Computed values

alpha-PbO2-type germanium oxide was studied in SCAN (remark: doubtful: it includes the strain energy of another functional's geometry), where its formation energy equals -1.8 eV per atom. In experiments on GeO2 (hexagonal, α-quartz type, P3121), the formation enthalpy is -132.3 kcal/mol, or -1.912 eV/atom (298 K).